Task: estimate the ωB97X-D3(BJ) result for the transition state of the gas-phase protolysis Ni(CH2CHCH2)Cp + HBr → NiCpBr + CH3CHCH2 (singlet PES).
Answer: imaginary frequency magnitude 388 cm^-1, r(Ni–H) for the extra bond linking the two reactants 1.82 Å, Mayer bond index of the additional Ni–H bond joining the two reactants 0.18 and Hirshfeld partial charge summed over the first reactant's atoms 0.46 e

Q: What does ωB97X-D3(BJ) give for the Nb(CH<sub>3</sub>)<sub>3</sub>Cl<sub>2</sub> + BH<sub>3</sub> → NbH(CH<sub>3</sub>)<sub>2</sub>Cl<sub>2</sub> + BH<sub>2</sub>CH<sub>3</sub> TS (ligand exchange, gas phase) (singlet PES)?
A: The imaginary frequency magnitude is 109 cm^-1 and the Hirshfeld partial charge summed over the first reactant's atoms is 0.08 e.

Task: estimate the ωB97X-D3(BJ) result for the transition state for protolytic elimination of H2 from AlH(CH3)2 + (CH3)2NNH2 to form Al(CH3N(CH3)NH)(CH3)2 in the gas phase (S = 0 pathway).
Answer: imaginary frequency magnitude 1264 cm^-1, r(Al–H) for the extra bond linking the two reactants 1.80 Å, Mayer bond index of the additional Al–H bond joining the two reactants 0.23 and Hirshfeld partial charge summed over the first reactant's atoms -0.01 e

Q: What does ωB97X-D3(BJ) give for the activated complex in the gas-phase protolytic reaction between PtF<sub>6</sub> and CH<sub>3</sub>OH that yields Pt(CH<sub>3</sub>O)F<sub>5</sub> and HF (step 1 of the 2-step triplet mechanism)?
A: The imaginary frequency magnitude is 24 cm^-1, the Hirshfeld partial charge summed over the first reactant's atoms is -0.23 e and the integrated spin density on the atoms of reactant 1 is 1.00.

Task: estimate the ωB97X-D3(BJ) result for the gas-phase insertion transition state [SiCl<sub>4</sub>···SiHCl]‡ leading to SiHCl<sub>2</sub>SiCl<sub>3</sub> (singlet PES).
Answer: imaginary frequency magnitude 226 cm^-1 and Hirshfeld partial charge summed over the first reactant's atoms 0.00 e

Task: estimate the ωB97X-D3(BJ) result for the MoO<sub>2</sub>F<sub>2</sub> + SiCl<sub>4</sub> → MoO<sub>2</sub>ClF + SiCl<sub>3</sub>F TS (ligand exchange, gas phase) (singlet PES).
Answer: imaginary frequency magnitude 60 cm^-1 and Hirshfeld partial charge summed over the first reactant's atoms 0.01 e

Task: estimate the ωB97X-D3(BJ) result for the transition state for the gas-phase abstraction reaction AlH(CH<sub>3</sub>)<sub>2</sub> + CF<sub>3</sub> → AlH(CH<sub>2</sub>)(CH<sub>3</sub>) + CHF<sub>3</sub> (on the doublet surface).
Answer: imaginary frequency magnitude 1586 cm^-1, Hirshfeld partial charge summed over the first reactant's atoms -0.04 e and integrated spin density on the atoms of reactant 1 0.48

Q: What does ωB97X-D3(BJ) give for the first-order saddle point along the gas-phase oxidative-addition pathway from RhCl(CO) + Cl2 to RhCl3(CO) (S = 0 pathway) (remark: spin-contaminated)?
A: The imaginary frequency magnitude is 23 cm^-1, the Hirshfeld partial charge summed over the first reactant's atoms is 0.30 e and the magnitude of the net spin population on the first reactant's atoms is 0.88.